First-principles data

CuGa$_{x}$B$_{1-x}$Se$_{2}$ (x = 0.125) (I$\bar{4}$2d), substitutionally disordered alloy
functional: HSE06
calculated bowing constant of the band gap: 0.15 eV

ZnGe(As$_{1-x}$P$_{x}$)$_{2}$ (x = 0.375) (I$\bar{4}$2d), substitutionally disordered alloy
functional: HSE06
calculated bowing constant of the band gap: 0.19 eV

CuAl$_{x}$B$_{1-x}$Se$_{2}$ (x = 0.643) (I$\bar{4}$2d), substitutionally disordered alloy
functional: HSE06
calculated bowing constant of the band gap: 0.87 eV

CuIn$_{x}$B$_{1-x}$Se$_{2}$ (x = 0.5) (I$\bar{4}$2d), substitutionally disordered alloy
functional: HSE06
calculated bowing constant of the band gap: 1.99 eV

CdSiAs1.786P0.214 (I-42d), random alloy
functional: HSE06
calculated bowing constant of the band gap: 0.19 eV

CdGe0.25Si0.75P2 (I-42d), random alloy
functional: HSE06
calculated bowing constant of the band gap: 0.10 eV

Cd$_{x}$Zn$_{1-x}$GeP$_{2}$ (x = 0.625) (I$\bar{4}$2d), substitutionally disordered alloy
functional: HSE06
calculated bowing constant of the band gap: 0.46 eV

In1.792La0.208O3 (Ia-3), random alloy
functional: HSE06
calculated bowing constant of the band gap: 1.09 eV

CdSn0.367Si0.633P2 (I-42d), random alloy
functional: HSE06
calculated bowing constant of the band gap: 0.18 eV

CuIn$_{x}$B$_{1-x}$Se$_{2}$ (x = 0.375) (I$\bar{4}$2d), substitutionally disordered alloy
functional: HSE06
calculated bowing constant of the band gap: 2.02 eV

CuGa$_{x}$B$_{1-x}$Se$_{2}$ (x = 0.875) (I$\bar{4}$2d), substitutionally disordered alloy
functional: HSE06
calculated bowing constant of the band gap: 0.90 eV

ZnGe0.5Si0.5As2 (I-42d), random alloy
functional: HSE06
calculated bowing constant of the band gap: 0.24 eV